Computed values

| formula | space group | method | result | experiment |
|---|---|---|---|---|
| MgCd2Se3 | Imm2 | r²SCAN+rVV10 | electric field gradient (EFG) V_zz at magnesium nuclei 0.136 ×10²¹ V/m²; EFG asymmetry (Mg) 0.90; absolute value of eQV_zz/h at the magnesium nucleus 0.656 MHz; highest-frequency Mg NQR line 0.176 MHz; electric field gradient (EFG) V_zz at cadmium nuclei -0.36 ×10²¹ V/m²; EFG asymmetry (Cd) 0.59 | - |
| CaAuIn3 | I4mm | DFT-r2SCAN | volume-normalised absorption cross-section of a small spherical particle in water over 400–700 nm 13 μm²/μm³; volume-normalised absorption cross-section of a small spherical particle in water over 700–1350 nm 4.6 μm²/μm³ | - |
| Ba2NiZn3Ge4 | P-4m2 | DFT-r2SCAN | CIE L* 77; CIE 1976 a* coordinate -5; CIELAB b* 5; chroma C* 7 | - |
| La2Ni3AuGa4 | P-4m2 | DFT-r2SCAN | average partial charge on lanthanum by Bader partitioning 1.55 e; average partial charge on nickel by Bader partitioning -0.60 e; average partial charge on gold by Bader partitioning -1.04 e; average partial charge on gallium by Bader partitioning -0.06 e | - |
| NbMnNi2 | P4/mmm | DFT-r2SCAN | volume-normalised absorption cross-section of a small spherical particle in water over 400–700 nm 8.4 μm²/μm³; volume-normalised absorption cross-section of a small spherical particle in water over 700–1350 nm 3.2 μm²/μm³ | - |
| Ta2V3P2 | C2/m | DFT-r2SCAN | Ta 5d contribution to N(E_F) in states per eV per Ta atom 0.60; V 3d contribution to N(E_F) in states per eV per V atom 1.17; P 3p contribution to N(E_F) in states per eV per P atom 0.067 | - |
| Ba2Ca3Al3Ge4 | P-62m | DFT-r2SCAN | volume-normalised absorption cross-section of a small spherical particle in water over 400–700 nm 11 μm²/μm³; volume-normalised absorption cross-section of a small spherical particle in water over 700–1350 nm 4.6 μm²/μm³ | - |
| NaCdCl3 | R-3 | r²SCAN+rVV10 shifted to the HSE06 gap | ordinary index n_o at 589 nm (E ⊥ c) 1.77; refractive index along the c axis at 589 nm 1.75 | - |
| aluminum oxide | C2/c | DFT-r2SCAN | modulus of elasticity in shear 123 GPa; E 311 GPa; Poisson's ratio ν 0.26; ρ 3.68 g cm⁻³; bulk modulus (K) 216 GPa; elastic anisotropy (universal index) 0.76 | Al2O3 (R-3c): Young's modulus = 380 GPa (FP fiber), Poisson's ratio = 0.22 (ceramic, sintered); Al2O3 (corundum, R-3c): bulk modulus = 253 GPa (isothermal, ruby, powder XRD); Al2O3 (phase not stated): shear modulus = 162 GPa (ceramic, high purity), density = 4 g/cm³ (fiber) |
| Rh3Zn2Ga | P4/mmm | DFT-r2SCAN | ρ × λ (worst axis) 12.7 ×10⁻¹⁶ Ω m² | - |
| Sr4Ca5La | P4/mmm | DFT-r2SCAN | distance between the nearest calcium and lanthanum atoms 3.82 Å; distance between the nearest strontium and calcium atoms 4.08 Å; nearest-neighbour Ca–Ca distance 4.12 Å; nearest-neighbour Sr–Sr distance 4.12 Å | - |
| IrInSb | F-43m | DFT-r2SCAN | volume-normalised absorption cross-section of a small spherical particle in water over 400–700 nm 21 μm²/μm³; volume-normalised absorption cross-section of a small spherical particle in water over 700–1350 nm 7.2 μm²/μm³ | - |
| Ba4OS3 | Pmm2 | r²SCAN+rVV10 | E_f -2.5 eV per atom | - |
| Cs3(B12H12)Br | R-3m | r²SCAN shifted to the HSE06 gap | n(0) 1.76; optical permittivity ε_opt 3.09; n at 589 nm 1.78; static electronic birefringence 0.004; birefringence at a wavelength of 589 nm 0.004; Abbe's number 42 | - |
| La2ScNiIr2Sn3 | Amm2 | DFT-r2SCAN | bulk modulus 104 GPa | - |
| Mg3RhIr2In3 | P-62m | DFT-r2SCAN | volume-normalised absorption cross-section of a small spherical particle in water over 400–700 nm 19 μm²/μm³; volume-normalised absorption cross-section of a small spherical particle in water over 700–1350 nm 5.3 μm²/μm³ | - |